formula & symmetry & system & functional & remark & ⁶⁷Zn quadrupolar coupling constant CQ [MHz] & atomic spin population (Voronoi partitioning) [electrons] \\
\hline
wurtzite ZnO & - & substitutional nitrogen on the oxygen site (N_O), charge +2, spin 1/2, about Cs symmetry, nucleus: Zn with 3 O at 1.95 to 1.96 Å and 1 N at 2.13 Å, 2.13 Å from the atom with the most spin, mean of 2 alike & DD-PBE0 on HSE06 geometries & this charge is never the stable one & 21.6 & 0.037 \\
InGaZnO4 & P2/m & vacancy of Ga next to interstitial H, Ga and Zn ordered in rows, charge -1, spin 1/2, about C1 symmetry, nucleus: Zn with 4 O at 1.96 to 2.00 Å, 2.0 Å from the atom with the most spin & DD-PBE0 on HSE06 geometries & this charge is never the stable one & 10.7 & 0.003 \\
c-Si & - & boron-zinc pair (B_Si–Zn_Si), charge 0, spin 1/2, about Cs symmetry, nucleus: Zn with 3 Si at 2.34 to 2.42 Å, part of the defect, 2.42 Å from the atom with the most spin & r2SCAN on HSE06 geometries & the ground state is unsure; probably depends on the cell's size & 51.4 & 0.095 \\